DFT results

Crystal  Symmetry  System  Functional  Remark  Result
Al3ZrSc12  P4/mmm, no. 123  neutral point defect V_{Al} (site 2 of 2), cell size N_atoms = 32  PBEsol  -  N(E) within ~0.4 eV of EF 1.436 states/eV per atom
rock-salt ZrC  Fm-3m, no. 225  point defect Cd_{Zr}, 6.25% Cd substitution  r²SCAN  -  N(E) within ~0.4 eV of EF 0.228 states/eV per atom
MoTiHfSi6  P2, no. 3  point defect Ag_{Ti}, 1 out of 4  PBEsol  -  N(E) within ~0.4 eV of EF 0.323 states/eV per atom
VMo3Se8  P-6m2, no. 187  neutral point defect Vac_{Se} (site 4 of 4), cell size N_atoms = 36  r²SCAN  doubtful: the average over energy may be far from the value at the Fermi level itself, and can even change the other way  N(E) within ~0.4 eV of EF 0.153 states/eV per atom; spin polarization near the Fermi level -15.18 %
AlTa2HfC4  P1, no. 1  -  PBEsol  -  N(E) within ~0.4 eV of EF 0.186 states/eV per atom
Y3Ru3Ga8  C2/m  Sc substituting for Y (16-fold site), 1 in 6  SCAN+rVV10  -  N(E) within ~0.4 eV of EF 0.492 states/eV per atom
GaZn8Ag4  Pmm2, no. 25  point defect Cd_{Ag} (site 3 of 4), 12.5% Cd substitution  PBEsol  -  N(E) within ~0.4 eV of EF 0.267 states/eV per atom
NiPt4Fe4Mn  P4mm, no. 99  -  HSE06  not the ground state; doubtful: the cell isn't fully relaxed  N(E) within ~0.4 eV of EF 0.358 states/eV per atom; spin polarization near the Fermi level -42.89 %; largest atomic spin magnetic moment 4.194 μ_B
Nb5Ba2O9  P4/mmm, no. 123  point defect Sc_{Ba}, 1 out of 4  PBEsol  -  N(E) within ~0.4 eV of EF 0.215 states/eV per atom
Cu2Ag  I4/mmm, no. 139  neutral point defect Ag_{Cu}, cell size N_atoms = 27  HISS  -  N(E) within ~0.4 eV of EF 0.205 states/eV per atom
Y4SiGeTe2  P2/m, no. 10  point defect Se_{Te} (site 1 of 2), 1 out of 8  r²SCAN  -  N(E) within ~0.4 eV of EF 0.164 states/eV per atom
Hf5Ge3  P63/mcm, no. 193  point defect Ta_{Hf} (15-fold site), 1 out of 20  r²SCAN  -  N(E) within ~0.4 eV of EF 0.492 states/eV per atom
full-Heusler Co2MnGe  -  point defect Al_{Mn}, 1 out of 8  optB86b-vdW  -  N(E) within ~0.4 eV of EF 0.411 states/eV per atom; M_tot per cell 36 μ_B; largest atomic spin magnetic moment 3.008 μ_B
Y3IrRhPtZn3  P3  neutral Rh interstitial, 27-atom cell  optB88-vdW  -  N(E) within ~0.4 eV of EF 0.511 states/eV per atom
CoMgGe  P4/nmm, no. 129  point defect Rh_{Co}, 1 out of 8  r²SCAN  -  N(E) within ~0.4 eV of EF 0.514 states/eV per atom
Ni7CoGe4  Pm, no. 6  point defect Ag_{Ni} (site 2 of 7), 1 out of 14  HSE06  -  N(E) within ~0.4 eV of EF 0.297 states/eV per atom
TaWCr2  P4/mmm  Hf substituting for Ta, 12.5% Hf  MS-PBEl  -  N(E) within ~0.4 eV of EF 0.675 states/eV per atom
Zn4MgSr2Si3  P-4m2, no. 115  neutral point defect N_{i}, cell size N_atoms = 30  LDA  -  N(E) within ~0.4 eV of EF 0.269 states/eV per atom
AuTeH  P-1, no. 2  neutral point defect V_{Te}, cell size N_atoms = 36  rVV10  -  N(E) within ~0.4 eV of EF 0.151 states/eV per atom
Ag5Pd2  C2/m, no. 12  neutral point defect V_{Ag} (site 3 of 3), cell size N_atoms = 28  PBEsol  -  N(E) within ~0.4 eV of EF 0.290 states/eV per atom
RhPd3Te6  R3  Br substituting for Te (site 2 of 2), 1 in 18  WC  -  N(E) within ~0.4 eV of EF 0.525 states/eV per atom
Al3NiY3  P-1, no. 2  point defect Cu_{Ni}, 1 out of 4  LDA  -  N(E) within ~0.4 eV of EF 0.869 states/eV per atom
Ag2Zr  I4/mmm, no. 139  point defect Ti_{Zr}, 1 out of 9  BEEF-vdW  -  N(E) within ~0.4 eV of EF 0.591 states/eV per atom; spin polarization near the Fermi level 5.28 %; M_tot per cell 0.403 μ_B; largest atomic spin magnetic moment 0.795 μ_B
AlGa2InAs4  C2/m, no. 12  -  BEEF-vdW  doubtful  N(E) within ~0.4 eV of EF 0.392 states/eV per atom